Simulation summary

r2SCAN predicts that a monoclinic FeAl(102) slab (space group No. 11) has a WF of 4.51 eV.
r2SCAN predicts that a cubic MgZrIrAl(110) slab (space group No. 216) has a WF of 3.82 eV.
r2SCAN predicts that a rhombohedral Hf2TiNi9(02-21) slab (space group No. 166) (no spin) has a WF of 4.46 eV.
r2SCAN gives a triclinic Ti6VO12(2-10) slab (space group No. 1) a WF of 4.02 eV.